{"compound": "1T-tantalum diselenide", "system": "ε_biaxial = -3%, strain plane (0001)", "method": "optB88-vdW", "density of states N(E) averaged over approximately EF ± 0.4 eV [states/eV per atom]": 0.459}
{"compound": "CdAlGaS₄", "space_group": "I4̄", "method": "DFT-PBEsol", "cell volume per atom [Å3/atom]": 22}
{"compound": "Ge₃SSeTe", "space_group": "Cm", "system": "(0 1 0) face, d_slab = 8.0 Å", "method": "DFT-HSE06", "ionization potential (IP) [eV]": 5.3}
{"compound": "La₈O₄Se₇S", "space_group": "P1", "method": "DFT-PBEsol", "directionally averaged hole effective mass (harmonic mean) [mₑ]": 0.747, "formation energy referenced to the P21/c phases of La₂OSe₂ and La₂OS₂ [meV per atom]": -0.050}
{"compound": "MoW₂O₉", "space_group": "P3̄m1", "method": "DFT-PBEsol", "Γ-point frequency of the computational cell's topmost phonon branch [cm⁻¹]": 1033}
{"compound": "SnSb₂Te₄", "system": "point defect In_Sn in a sheet, 1/4 substitution", "method": "PBE+D3", "workfunction [eV]": 4.4}
{"compound": "cuprite (cuprous oxide)", "system": "(1 1 1) face, d_slab = 9.7 Å", "method": "DFT-r2SCAN", "mean nearest-neighbour distance [Å]": 1.839, "film thickness (nucleus to nucleus) [Å]": 8.695, "closest atom–atom distance [Å]": 1.813}
{"compound": "MgCdSe₂", "space_group": "P3m1", "system": "(112̄0) face, d_slab = 8.6 Å", "method": "PBE+D3", "CBM depth below vacuum [eV]": 4.0}
{"compound": "rock-salt tantalum carbide", "space_group": "Fm3̄m", "system": "(0 0 1) face, d_slab = 11.1 Å", "method": "DFT-PBEsol", "specific surface energy [J m⁻²]": 1.8, "experiment": "TaC (phase not stated): mean surface energy 1.29 J/m² (1373 K)"}
{"compound": "In₃Al₂GaN₆", "space_group": "C2/m", "method": "DFT-PBE", "remark": "doubtful", "⟨ε∞⟩": 8.407}
{"compound": "Nb", "space_group": "Im-3m", "system": "(001) surface, 11.4 Å film", "method": "r²SCAN+SOC", "calculated band gap Eg [eV]": 0.0, "experiment": "bulk Nb (Im-3m): band gap 0 eV (a metal, no gap)"}
{"compound": "GaN (gallium nitride)", "system": "(101̄0) slab, ~11 Å thick", "method": "DFT-PBEsol", "CBM depth below vacuum [eV]": 4.2}